[r2SCAN meta-GGA] Pt₂PdSi [Fmmm]: cell volume per atom = 14.5 A^3/atom
[SOGGA11] Rb2HgSe2 [I4/mmm]: mean clamped-ion dielectric constant = 3.175, isotropically averaged refractive index n(λ → ∞) = 1.782
[r2SCAN meta-GGA] CdZn₄Te₄S [I-4]: cell volume per atom = 27.6 A^3/atom
[DFT (PBEsol)] BaSrCa2O2Te2 [P3m1], +2.4% biaxial strain in the (0001) plane: calculated E_gap = 2.07 eV
[r2SCAN meta-GGA] B2 NiMn [Pm-3m], +4.5% uniaxial strain along [111], other dimensions held (remark: without LO-TO splitting): ω_max(Γ) = 255 1/cm
[r2SCAN meta-GGA] In₂Ga₂P₃As [Cmm2]: calculated E_gap = 1.04 eV
[PET-OMat-S (machine-learned potential)] MgZn₄Se₂Te₃ [R3m]: lowest zone-center optical phonon frequency (negative if imaginary) = 28.03 1/cm
[DFT (PBEsol)] LaScPS [R3m]: stiffness matrix element C13 = 69.52 GPa, stiffness matrix element C33 = 143.3 GPa, stiffness matrix element C44 = 74.41 GPa, direction-averaged ωp = 4.591 eV, ħω_p,ab = 4.476 eV, ħω_p,c = 4.813 eV